{"formula": "Hf3Ir5B2", "sg": "P4/mbm", "xc": "HSE06 with spin–orbit coupling", "undoped Seebeck coefficient at 600 K [uV/K]": -1, "undoped Seebeck coefficient at 900 K [uV/K]": -3}
{"formula": "TiN(001) on SiO2(111) (α-cristobalite structure)", "xc": "r2SCAN+rVV10", "remark": "this method failed a lab check: a work of adhesion's change between two substrates", "work of separation [J/m^2]": 0.82, "work of adhesion (limited to the metal's work of cohesion) [J/m^2]": 0.82, "wetting angle [deg]": 123}
{"formula": "monoclinic MnSr2N2", "sg": "C2/m", "xc": "r²SCAN", "Néel temperature [K]": 73, "magnon band width [meV]": 77, "speed of the fastest magnons [km s⁻¹]": 37, "lowest magnon propagation speed [km s⁻¹]": 22}
{"formula": "orthorhombic PtScCa", "sg": "Pnma", "xc": "r²SCAN", "electric field gradient (EFG) V_zz at platinum nuclei [×10²¹ V/m²]": -16.1, "EFG asymmetry (Pt)": 0.53}
{"formula": "tetragonal In2Ir4EuGe4", "sg": "I-42m", "xc": "r²SCAN", "electric field gradient (EFG) V_zz at iridium nuclei [×10²¹ V/m²]": -15.7, "EFG asymmetry (Ir)": 0.18}
{"formula": "amorphous Hf–O (33.3 at.% Hf and 66.7 at.% O)", "case": "cobalt dopant on a hafnium site, site-averaged, E_F at VBM, μ from fcc Co and hcp Hf", "xc": "r²SCAN", "remark": "the same calculation in HSE06 failed its lab check; a learned potential made the glass", "defect formation energy (q = -1) [eV]": 9.93, "defect formation energy (q = -2) [eV]": 11.63, "defect formation energy (q = -3) [eV]": 15.55}
{"formula": "monoclinic Mg2Ba3Sb4", "sg": "C2/m", "case": "holes in the valence band", "xc": "r2SCAN with spin–orbit coupling", "remark": "The undoped crystal's own electrons and holes change the coefficient by 10 μV/K or more up to 10²⁰ per cm³ at 300 K, up to 10²⁰ at 600 K and up to 10²⁰ at 900 K, and the second set's often at heavier doping and lower temperature too. Those values, of which some even have their sign reversed, hang on the overlap, and on giving electrons and holes the same relaxation time. r2SCAN can close a real gap. HSE06 gives these bands no gap", "thermopower at 600 K for a doping level of 1e+21 cm⁻³ [uV/K]": 30}
{"formula": "VMn3Ga2C2", "sg": "P3m1", "xc": "r2SCAN with spin–orbit coupling", "magnetic anisotropy energy density [MJ/m³]": 0.31, "magneto-crystalline anisotropy energy E_MCA [meV per magnetic atom]": 0.060}
{"formula": "wakefieldite (VYO4)", "case": "chlorine dopant on an oxygen site, under the most favorable growth conditions for the defect", "xc": "r2SCAN with HSE06 band edges", "remark": "further charges may be stable", "formation energy for E_F in the middle of the band gap [eV]": 0.96}
{"formula": "tetragonal AgCaBa4", "sg": "P4/mmm", "xc": "r²SCAN", "total magnetic moment per atom [Bohr magnetons per atom]": 0.00}
{"formula": "PdPt2Au8", "sg": "C2/m", "xc": "r²SCAN", "electric field gradient (EFG) V_zz at platinum nuclei [×10²¹ V/m²]": 2.31, "EFG asymmetry (Pt)": 0.85}
{"formula": "monoclinic CeCa2KBr8", "sg": "P2/m", "xc": "HSE", "calculated smallest direct gap [eV]": 4.83}
{"formula": "cubic Al3InSb4", "sg": "P-43m", "case": "cerium dopant on an indium site", "xc": "r2SCAN+rVV10 with HSE06 band edges", "unpaired-electron count n_unp at a net charge of -1": 2}
{"formula": "rhombohedral Au2NiMg4", "sg": "R-3m", "xc": "r²SCAN", "electric field gradient (EFG) V_zz at gold nuclei [×10²¹ V/m²]": -2.69, "EFG asymmetry (Au)": 0.00}
{"formula": "triclinic OsPu3Rb2O12", "sg": "P-1", "xc": "r2SCAN+U", "electric field gradient (EFG) V_zz at osmium nuclei [×10²¹ V/m²]": 14.0, "EFG asymmetry (Os)": 0.35}
{"formula": "monoclinic BiLa2O5", "sg": "P21/c", "case": "electrons in the conduction band", "xc": "HSE06 with spin–orbit coupling", "thermopower at 900 K for a doping level of 1e+18 cm⁻³ [uV/K]": -7}